Simulation summary

r2SCAN shifted to the HSE06 gap predicts that PtIn6Ge2O9 (space group Fm-3m) has an optical absorption coefficient for vertical transitions at a wavelength of 589 nm of 0.00 per μm and an ideal solar cell efficiency η (thickness L = 0.5 μm, direct absorption) of 9.2 %. r2SCAN shifted to the HSE06 gap gives Ra2YOsO6 (space group Fm-3m) an optical absorption coefficient for vertical transitions at a wavelength of 589 nm of 0.00 per μm and an ideal solar cell efficiency η (thickness L = 0.5 μm, direct absorption) of 7.6 %.